Within r2SCAN+rVV10, UTe4Br5 (space group P-1) is found to have an abs(m<sub>spin</sub>) on U (SOC) of 1.84 Bohr magnetons.
Within r2SCAN, BaSrCmNbO<sub>6</sub> (space group P-1) is found to have a Cm-site μ<sub>spin</sub> magnitude (incl. SO coupling) of 6.14 Bohr magnetons.